DFT results

HSE run on Sn3Pt4NiCa2 (space group P-4m2, #115) finished: calculated band gap Eg = 0.0 eV
r²SCAN run on MgSn2F6 (space group P21/c) finished: calculated direct band gap with SOC = 4.60 eV